{"formula": "a shorted capacitor of polar (Pca21) ZrO2 (001) between RuAl(110) electrodes", "case": "8 cation planes thick, CsCl-type RuAl strained to fit the film, abrupt single-domain model, polarization counted from cubic fluorite", "xc": "RPBE on r²SCAN+rVV10 geometries", "remark": "the same calculation in r2SCAN+rVV10 missed its lab check; includes any change in the interface's bonding", "change in the electron barrier on polarization switching (pointing away from the electrode minus toward it) [eV]": -0.18}
{"formula": "a shorted capacitor of polar (Pca21) Hf0.5Zr0.5O2 (001) between W(110) electrodes", "case": "8 cation planes thick, ordered alloy, bcc W strained to fit the film, abrupt single-domain model, polarization counted from cubic fluorite, with 1 O added for each outermost cation at its top interface, at the bottom electrode", "xc": "r²SCAN+rVV10", "remark": "this method missed its lab check; includes any change in the interface's bonding", "change in the electron barrier on polarization switching (pointing away from the electrode minus toward it) [eV]": -0.43, "change in the electron barrier on polarization switching (pointing away from the electrode minus toward it, scaled to a thick film) [eV]": -0.44, "effective screening length [Å]": -0.036}
{"formula": "BaTiO3(001) thin-film capacitor (polar tetragonal P4mm phase) with Ni-terminated NiAl(001) electrodes at zero bias (short circuit)", "case": "17-cation-layer film, BaO termination, CsCl-structured NiAl strained to the film lattice, abrupt monodomain model", "xc": "LDA on r²SCAN+rVV10 geometries", "remark": "the same calculation in r2SCAN+rVV10 missed its lab check; a band edge may be pinned at the Fermi level; includes any change in the interface's bonding", "change in the electron barrier on polarization switching (pointing away from the electrode minus toward it) [eV]": 0.23}
{"formula": "short-circuited metal-insulator-metal stack (metal: Rh(110), insulator: wurtzite Al0.67Sc0.33N(0001))", "case": "t_FE = 8 cation layers, ordered alloy (minority-cation zigzag chains), Rh (fcc) strained to the FE, abrupt interfaces, single domain", "xc": "TASK on r²SCAN+rVV10 geometries", "remark": "the same calculation in r2SCAN+rVV10 missed its lab check; the electrode is strained by up to 5.0%; includes any change in the interface's bonding", "change in the electron barrier on polarization switching (pointing away from the electrode minus toward it) [eV]": 1.02}